Calculated properties

Compound & Symmetry & Case & Theory & Remark & Result \\
\hline
cubic antiperovskite trisodium oxybromide & - & sulfur-for-bromine substitution, S doping level: 25% & PBE & - & total spin magnetic moment of the cell 0.999 μ_B; maximum site-projected spin moment 0.190 μ_B \\
Ga2 In2 Se3 Te1 & P3m1 & antimony-for-tellurium substitution, 1 in every 4 substituted & PBE+D3(BJ) & doubtful: the moment doesn't fit the electron count, so bands are partly filled on this k-mesh & total spin magnetic moment of the cell 0.667 μ_B; maximum site-projected spin moment 0.139 μ_B \\
ZnO & P63mc & Cu substituting for Zn (site 1 of 2), 6.25% Cu & PBE & - & total spin magnetic moment of the cell 1 μ_B; maximum site-projected spin moment 0.566 μ_B \\
rubidium nickel trichloride & P6_3/mmc & neutral chlorine vacancy defect, 30 atoms/cell & PBEsol & not the ground state & total spin magnetic moment of the cell 11 μ_B; maximum site-projected spin moment 1.436 μ_B \\
Mo2 Se3 Te1 & P-3m1 & antimony-for-tellurium substitution, 1 in every 6 substituted & r2SCAN+rVV10 & doubtful & total spin magnetic moment of the cell 0.375 μ_B; maximum site-projected spin moment 0.071 μ_B \\
Cd3 S5 Se1 Zn3 & P3m1 & bismuth-for-sulfur substitution (site 3 of 5), 1 in every 15 substituted & PBEsol & doubtful: the moment doesn't fit the electron count, so bands are partly filled on this k-mesh & total spin magnetic moment of the cell 0.750 μ_B; maximum site-projected spin moment 0.213 μ_B \\
Ge3 N8 Si3 & P-6 & neutral silicon-on-nitrogen antisite (next to 2 Ge and 1 Si), 28 atoms/cell & r²SCAN & doubtful & total spin magnetic moment of the cell 0.333 μ_B; maximum site-projected spin moment 0.044 μ_B \\
La2FeAlO6 & R-3 & neutral Al vacancy, 40-atom cell & PBEsol & doubtful & total spin magnetic moment of the cell 17 μ_B \\